Calculations on ZnWN<sub>2</sub> (P6<sub>3</sub>mc) (under 10 GPa pressure) with r2SCAN (remark: doubtful: the gap is so narrow that the bands may be crossed or inverted) yield a calculated bandgap of 0.04 eV.
With PET-OMat-S (machine-learned potential), we obtain for Cr<sub>3</sub>FeCo<sub>4</sub> (I4/mmm) (under biaxial strain of -1.5% in the (001) plane) an average volume per atom of 10.7 A^3/atom.
With r2SCAN, we obtain for In2GaP2As (Immm) an average volume per atom of 20.1 A^3/atom.
Calculations on Fe3Co3Ni4 (P3m1) with EAM (force field) yield an average volume per atom of 11.2 A^3/atom.
With PBEsol, we obtain for In<sub>3</sub>Al<sub>2</sub>P<sub>2</sub>Sb<sub>3</sub> (R3m) (uniaxial [1-100] strain of -1.2%) an average volume per atom of 28.5 A^3/atom.
With HSE06, we obtain for Cu<sub>5</sub>Ir (Amm2) (remark: doubtful: it includes the strain energy of another functional's geometry) a ΔE<sub>f</sub> of 0.10 eV atom⁻¹.
With PBEsol, we obtain for Li<sub>3</sub>AuCl<sub>4</sub> (R3m) an electron effective mass of 0.60 m_e.
With PBEsol, we obtain for MgAg<sub>2</sub>SnS<sub>4</sub> (P-42m) a ΔE<sub>f</sub> of -0.53 eV atom⁻¹.
With HSE06, we obtain for Y4SiPTeSe (Imma) (C2/m order with 100% unlike pairs) (remark: doubtful: it includes the strain energy of another functional's geometry) a configurational energy (P2/m ordering taken as zero) of 75.34 meV/atom.
With PBEsol, we obtain for IrNi2Si4 (R-3m) a lowest q = 0 optical phonon frequency ν<sub>opt</sub> (minus sign if imaginary) of 94.41 cm^-1.
With r2SCAN, we obtain for Cu<sub>2</sub>ZnIn<sub>2</sub>Se<sub>5</sub> (Cm) a mean bond length between the Zn site and its 4 nearest neighbours of 2.474 Å.
Calculations on Co<sub>4</sub>Ga<sub>3</sub>Sn (P4/mmm) (uniaxial [100] strain of -0.75%) with r2SCAN yield an average volume per atom of 12.3 A^3/atom.
Calculations on Pb<sub>2</sub>FeBiO<sub>6</sub> (Fm-3m) with r2SCAN yield a density of 9.515 g/cm³, a unit-cell parameter a of 8.149 Å and a mean bond length between the Pb site and its 12 nearest neighbours of 2.882 Å.
With rev-vdW-DF2, we obtain for NbV2S5Se (P3m1) a net spin moment of 0.14 Bohr magnetons per atom.
Calculations on SrWF6 (Fm-3m) with WC (remark: without LO-TO splitting) yield a highest-frequency Γ mode without LO–TO splitting of 665 cm^-1.
Calculations on FeRh4Zn2Sn (P4/mmm) with PBEsol yield a Voigt–Reuss–Hill shear modulus of 88.60 GPa, a polycrystalline Young's modulus (Hill) of 232.5 GPa, a single-crystal elastic constant C11 of 340.1 GPa, a single-crystal elastic constant C12 of 113.3 GPa, a single-crystal elastic constant C13 of 164.1 GPa and a single-crystal elastic constant C33 of 294.3 GPa.
With PBEsol, we obtain for Zr3W2 (I4/mmm) an average volume per atom of 19.1 A^3/atom.
Calculations on NpPd2Si2 (I4/mmm) with PBEsol yield a maximum spin magnetic moment on a single atom of 3.551 μB.
Calculations on TiGeSe (P4/nmm) (uniaxial [100] strain of +1%) with r2SCAN yield a c of 7.879 Å, a density of 6.426 g/cm³, an average nearest-neighbor distance ⟨d<sub>NN</sub>⟩ of 2.662 Å, a minimum first-shell distance around Ti of 2.715 Å, a longest Ti–X distance (X = first-shell neighbor) of 2.828 Å and an average transverse strain of -0.247 %.
With HSE06, we obtain for Cs<sub>2</sub>LiLuI<sub>6</sub> (Fm-3m) an average volume per atom of 42.9 A^3/atom.
With rev-vdW-DF2, we obtain for MnS<sub>6</sub>F<sub>2</sub> (C2/m) a net spin moment of 0.56 Bohr magnetons per atom.
With PBE0@PBE, we obtain for Pb3Zn3SeTe5 (P3m1) a calculated minimum direct band gap of 1.757 eV.
Calculations on CrPd<sub>3</sub> (I4/mmm) (under 5 GPa pressure) with TM yield an average volume per atom of 14.0 A^3/atom.
Calculations on TiCuAl (Imma) with MACE-MPA-0 (machine-learned potential) (remark: without LO-TO splitting) yield a highest-frequency Γ mode without LO–TO splitting of 425 cm^-1.